{"formula": "C10H8Cl2N8Zn", "sg": "Cc", "xc": "r2SCAN with spin–orbit coupling", "energy separation of the spin-split valence bands [meV]": 18, "coefficient α of the SOC-induced valence-band spin splitting [eV Å]": 0.13, "SOC-induced conduction-band spin splitting [meV]": 0.00}